r²SCAN gives NaBe2Zn2P3 in R3m (R3m order with 67% unlike pairs) an atomic volume of 16.6 Å³ per atom.
LDA gives Cs2Al2Se3S in Pm an atomic volume of 33.9 Å³ per atom.
MACE-MPA-0 (machine-learned potential) predicts that Ta3FePt in Cmme has a G_VRH of 70.26 GPa, a Young's modulus (Voigt–Reuss–Hill average) of 189.6 GPa, an isotropic Poisson ratio (VRH) of 0.349, a polycrystalline P-wave velocity of 4.332 km/s, a transverse acoustic velocity v_T in polycrystalline form of 2.084 km/s and a Θ_D (elastic) of 275.1 K.
vdW-DF-cx gives GeSc2HfO6 in P-6m2 an average DOS within approximately ±0.2 eV of the Fermi level of 0.173 states/eV per atom.
SG4 gives C6H18Si2Te in C2/c a calculated band gap of 3.94 eV.
r²SCAN predicts that La2Lu2SiGeO in I4mm has a unit-cell edge length a of 4.479 angstrom, a c-axis length of 16.20 angstrom, a volumetric mass density of 7.609 g/cm³ and a ⟨d_NN⟩ of 2.633 angstrom.
GGA-PBEsol predicts that Pt3Pd4Sn in C2/m has a formation energy per atom of -0.25 eV atom⁻¹.
r²SCAN+D4 predicts that ordered AlSb0.25As0.75 in Amm2 has a reciprocal of the direction-averaged inverse hole effective mass of 0.253 m_e.
GGA-PBEsol gives RbNaLiNiO2 in I-4m2 a magnetic moment per atom of 0.17 μB/atom.
PET-OMat-S (machine-learned potential) gives TaB3 in R-3m an atomic volume of 9.0 Å³ per atom.
HSE06 predicts that Cd2HfZrN4 in Cmmm has an average DOS within approximately ±0.4 eV of the Fermi level of 0.187 states/eV per atom.
r²SCAN gives SrMgZrVO6 in F-43m a magnetic moment per atom of 0.10 μB/atom.